| compound | space group | system | method | remark | result |
|---|---|---|---|---|---|
| rutile (titanium dioxide) | - | substitutional chromium impurity at the titanium site (CrTi), charge -1, spin 3/2, about D2h symmetry | r²SCAN on HSE06 geometries | - | net spin on all the Cr atoms 2.74 electrons; net spin on all the O atoms 0.11 electrons; net spin on all the Ti atoms 0.15 electrons |
| hydroxylated α-Al2O3(0001), with 15.3 bridging OH per nm² | - | O atom (in C2CoO2; bonded to C; one of 2 alike) of the adsorbed product of the step O-H* + CoCp(CO)2 → O-Co(CO)2* + CpH, coverage 0.73 per nm² | PBEsol ΔSCF on r²SCAN+rVV10 geometries | its lab check passed, but had no case like this; the product may have lower forms; less sure, as electrons probably drifted into a level that the hole pulls down | core-level O 1s binding energy (from the vacuum level of the adsorbate-free surface, calibrated to one measured line) 537.69 eV; core-level O 1s binding-energy shift (relative to the substrate's own line) 3.35 eV |
| monoclinic HfO2(010) between TiN(001) electrodes with 7.5 more O per nm² | - | Hf atom (bonded to 6 O at 2.02 to 2.19 Å; 2.0 Å from the defect's centre; 3.4 Å into the monoclinic HfO2(010) from the electrode's outer plane) at an O vacancy (4.1 Å into the monoclinic HfO2(010) from the electrode's outer plane) in a stack | r²SCAN ΔSCF | atoms' shifts narrowly missed their lab check; one small model of the interface; includes a wider rearrangement of the stack; atoms move off their sites; the defect has rebonded away from its first site; a lower structure may be missing; the frozen core made Hf's shifts 21% too large in test molecules | core-level Hf 4f binding-energy shift (relative to the same atom without the defect) 0.32 eV |
| monoclinic hafnium oxide | P2_1/c | substitutional tin impurity at the hafnium site next to a substitutional tin impurity at the hafnium site (SnHf–SnHf), charge state -2 | r2SCAN meta-GGA | - | Bader charge of O (one atom 5.1 Å from the defect's centre) -1.29 e |
| AlH3(N(CH3)3) adsorbed on Al-terminated γ-TiAl(110) precovered with 7.3 Br per nm² | - | slab area 1.37 × 10⁻¹⁴ cm² per cell | optB88-vdW//rev-vdW-DF2 | the same calculation in rev-vdW-DF2 missed its lab check on clean surfaces; the surface itself rearranges; the layer rearranges into a lower form than its reference; an adsorbed state may be short-lived; it may split as it lands; the layer has a lower arrangement that the search missed; may include a further rebuilding of the surface | adsorption energy (negative if bound) -2.05 eV; change in adsorption energy from the clean surface (positive if weaker) -0.23 eV |
| SiH3N(CH3)2* → N(CH3)2* + SiH3* on Nb-precovered, Si-terminated NbSi2(10-12) (16.9 Nb/nm²) | - | slab area 1.53 × 10⁻¹⁴ cm² per cell | optB88-vdW//rev-vdW-DF2 | the same calculation in rev-vdW-DF2 missed its lab check on clean surfaces' barriers; the surface itself rearranges; the layer rearranges into a lower form than its reference; an adsorbed state may be short-lived; it may split as it lands; counts from the reactant's rearranged layer; the layer is metastable; only an estimate, as no saddle converged | activation barrier from the adsorbed reactant 0.19 eV |
| first intermediate in the aqueous oxidation of the Ge-Ge bond of Ge(OH)F2-GeH3 (a cluster model of germanium) by H2O2 | - | 3 further explicit waters, etchant at 1 mol/L, multistep oxidation; at this point: with the bond broken and nothing in its place | B3LYP-D4/C-PCM | - | Ge-Ge distance (bond to the leaving group) 5.435 Å |
| nitrogen dangling bond with three Ga neighbours plus an added H atom, near the interface of a Si3N4 on GaN(1-100) stack | - | 0.8 Å from interface 1 on the GaN side | HSE06 hybrid DFT | one site in one model | net spin moment (charge state 0) 0.00 μB |
| reaction Co(tmeda)Cl2(g) + 2/7 O2(g) → Co(s) + 6/7 tmeda(g) + 2/7 HCN(g) + 4/7 CO(g) + 2 HCl(g) | - | tmeda: tetramethylethylenediamine | RPBE//rev-vdW-DF2 | this method missed its lab check, putting depositions too far uphill | electronic reaction energy 0.59 eV; reaction free energy with each gas at 1 bar (200 °C) -1.41 eV; reaction free energy with each gas at 1 bar (300 °C) -1.75 eV; reaction free energy with each gas at 1 bar (400 °C) -2.10 eV |
| gaseous Ru(CO)(N2) | - | name: carbonyl(dinitrogen)ruthenium | G0W0@ωB97X-D3(BJ)//ωB97X-D3(BJ) | not checked against measurements | binding energy of occupied level 7 (counted from the highest, with levels of like energy grouped) 15.0 eV; binding energy of occupied level 8 (counted from the highest, with levels of like energy grouped) 16.3 eV; binding energy of occupied level 9 (counted from the highest, with levels of like energy grouped) 16.9 eV; binding energy of occupied level 10 (counted from the highest, with levels of like energy grouped) 18.2 eV; binding energy of occupied level 11 (counted from the highest, with levels of like energy grouped) 20.1 eV; binding energy of occupied level 12 (counted from the highest, with levels of like energy grouped) 33.9 eV |
| beta-gallium oxide | C2/m | substitutional potassium impurity at the gallium site (KGa), on Ga bonded to 6 O at 2.00 Å on average, magnetization 1 μB per cell at charge -1 and 0 μB per cell at charge -2 | r2SCAN meta-GGA | one charge is never the lowest (negative U) | mass-weighted displacement ΔQ between the charge states (-1/-2) 2.19 amu^½ Å; largest displacement of an atom between the charge states (-1/-2) 0.17 Å |
| m-zirconia | - | substitutional hafnium impurity at the zirconium site next to a native oxygen interstitial (Hf_{Zr}–O_{i}), charge +1, spin 1/2, about C1 symmetry, nucleus: O with 1 Hf at 2.05 Å, 2 Zr at 2.09 to 2.15 Å and 1 O at 2.32 Å, 2.32 Å from the atom with the most spin | HSE06 hybrid DFT | this charge is never the stable one | principal ¹⁷O hyperfine value (smallest in size) -4.51 MHz; principal ¹⁷O hyperfine value (middle in size) -4.90 MHz; principal ¹⁷O hyperfine value (largest in size) -52.8 MHz; core-polarization part of the isotropic ¹⁷O hyperfine coupling 13.5 MHz |
| hydroxylated α-cristobalite SiO2(101) (single silanols, 4.9 OH/nm²) | - | band of the O-H stretch of weakly hydrogen-bonded OH bonded to Si (one mode per cell) at the reacting site before the step Si-O-H* + HfCl4 → Si-O-HfCl3* + HCl (earlier: SiCl4 binds at O-H and loses Cl as HCl, then H2O replaces the grafted group's Cl with OH, releasing HCl (three times)), computational cell 1.6 nm² in area | DFT (PBEsol) | - | mean length of the stretching bonds 0.977 Å |
| rutile tin dioxide | P4_2/mnm | substitutional molybdenum impurity at the tin site (MoSn), N↑ − N↓ equivalent to 0 μB at q = +2 and 1 μB at q = +1 | HSE06 hybrid DFT | such energies were too low in their lab check | vertical emission energy if radiative (electron capture at charge +2) 0.76 eV; vertical photoionization energy (electron release from charge +1) 2.50 eV; vertical emission energy if radiative (hole capture at charge +1) 0.36 eV; vertical photoionization energy (hole release from charge +2) 2.10 eV |
| diamond cubic silicon | Fd-3m | substitutional selenium next to substitutional tellurium (SeSi–TeSi), charge +1, spin 1/2, about C3v symmetry, nucleus: Si with 4 Si at 2.36 Å, 5.81 Å from the atom with the most spin, mean of 6 alike | DD-PBE0 on HSE06 geometries | probably depends on the cell's size; sensitive to the k-mesh | net spin on the atom (in its Voronoi cell) 0.007 electrons |
| aqueous conversion of [Y(C10H12N2O8)(H2O)2]⁻ (dodecahedral, singlet, ligand bound by 2 amine N and 4 carboxyl O) to [Y(C10H12N2O8)(H2O)]⁻ (pentagonal bipyramidal, singlet, ligand bound by 2 amine N and 4 carboxyl O) | - | balanced by liquid water; ligand, in any protonation state: ethylenediaminetetraacetate | PBE0-D3(BJ)/SMD//B3LYP-D4 with no outer waters | not checked against measurements | standard Gibbs energy change at 25 °C 5.1 kJ/mol |
| Ga-Zn-O in the amorphous phase (Ga:Zn at. ratio 1:5) | - | Zn atom (bonded to 4 O at 2.01 to 2.07 Å), pristine, quenched model 4 | LAK on r²SCAN geometries | such values missed their lab check; a learned potential made the glass | quadrupole coupling C_Q of ⁶⁷Zn -16.2 MHz |
| W substituting for Al at the coincidence interface of NiAl(110) with O-terminated α-quartz SiO2(0001) | - | one solute atom per 1.74 nm², matched at 15:8 surface cells, rotated by 30°, SiO2 strained by 2.9% and 0.8% | r2SCAN meta-GGA | this method missed its lab check; an idealized interface, with no sites tried inside the SiO2; the partner has distorted; the conductor would break within itself first; the fracture surfaces are metastable; the bare oxygen-rich face may have a lower form | Rice-Wang change in the work of separation per solute atom (negative if embrittling) (solute on the NiAl fracture surface) 0.16 eV; change in the work of separation per area (solute on the NiAl fracture surface) 0.01 J/m² |
| OH⁻ cleavage of Si-C in SiF3-CH2NH2(aq), a cluster model of a low-κ film as made or after plasma | - | with 3 extra explicit water molecules and 1 M etchant, via an associative route | PBE0-D3(BJ)/SMD//B3LYP-D4 | this method missed its lab check | Gibbs energy of the reactant complex relative to the separated reactants (25 °C) 30.7 kJ/mol; Gibbs energy of the first transition state relative to the separated reactants (Si-O forms and H transfer, 25 °C) 42.4 kJ/mol; Gibbs energy of the first intermediate relative to the separated reactants (adduct, 25 °C) -59.7 kJ/mol; Gibbs energy of the second transition state relative to the separated reactants (Si-O forms and H transfer, 25 °C) -12.0 kJ/mol; Gibbs energy of the second intermediate relative to the separated reactants (adduct, 25 °C) -41.4 kJ/mol; Gibbs energy of the third transition state relative to the separated reactants (Si-C breaks and H transfer, 25 °C) 56.3 kJ/mol |
| crystalline AlAs (F-43m) containing 6.25 Si_Al impurities per hundred Al sites (1.4×10²¹ cm⁻³) | - | non-SOC calculation, ordered array of neutral impurities, host at its undoped r2SCAN lattice constants | HSE06 on r²SCAN geometries | not checked against measurements | number of free electrons per dopant 1; calculated band gap of the undoped host 2.085 eV |
| Si on Ga's site with added H near the interface of pseudomorphic Al0.25Ga0.75N on GaN(0001) | - | 4.2 Å into the Al0.25Ga0.75N from interface 1, the Ga face, (0001), of GaN against Al0.25Ga0.75N | r2SCAN meta-GGA | one site in one model; the passivant doesn't stay bonded at the defect; not checked against measurements | binding energy (positive if bound) relative to a free H atom (charge +1 before and after) -0.56 eV |
| In-Ga-Zn oxide (amorphous, 3:1:1 metal atomic ratio) | - | In atom (bonded to 5 O at 2.05 to 2.41 Å), pristine, quenched model 8 | LAK on r²SCAN geometries | such values missed their lab check, which had only other elements; a learned potential made the glass | quadrupole coupling C_Q of ¹¹⁵In 128 MHz |
| In-Ga-O in the amorphous phase (In:Ga at. ratio 3:1) | - | O atom (of a hydroxyl; neighbours In at 2.18 Å (which has 6 O), In at 2.20 Å (6 O), In at 2.24 Å (6 O); H at 1.022 Å; 1.02 Å from the defect) at interstitial H (charge +1; as a hydroxyl; nearest metals In at 2.4 Å, In at 2.4 Å, In at 2.8 Å, In at 2.9 Å and In at 2.9 Å), broadening of 1 eV, energy axis shifted so the ZnO peak matches experiment | r²SCAN with half a core hole | not checked against measurements; a learned potential made the glass | peak cross-section of the O K-edge absorption (1st of 2 peaks) 0.81 Mb; peak cross-section of the O K-edge absorption (2nd of 2 peaks) 1.56 Mb |
| vapor-phase conversion of PtF6 and SiH2I2 into PtF5I and SiH2FI by exchange of ligands | - | - | PW6B95-D3(BJ)//ωB97X-D3(BJ) | not checked against measurements; strong spin-orbit coupling is left out | reaction enthalpy at 298 K -248.9 kJ/mol |